First-principles data

1. ZrO2 + 3.12 at.% Y + 3.12 at.% V (cation basis), orthorhombic Pbca, antipolar, unstressed, disorder represented by a single Zr30YVO64 quasirandom cell: r2SCAN+rVV10 effective CN of Y 6.9, average length of bonds to Y 2.267 Å, effective CN of Zr 6.8, average length of bonds to Zr 2.148 Å, effective CN of V 4.7, average length of bonds to V 1.891 Å